Calculated properties

Compound	Symmetry	Functional	Result
Na2MgSiO4	C2221	LAK	hole mass (harmonic mean over directions) 3.212 m_e
MoNbN2	P-6m2	PBE	density of states within about 0.2 eV of the Fermi level 0.481 states/eV per atom; mean Fermi velocity 3.694 10⁵ m/s
HfGe2SiO8	Pmmm	mBJ	hole mass (harmonic mean over directions) 2.165 m_e
SnWSe$_{4}$	P2/m	LDA	volume 22.9 Å³/atom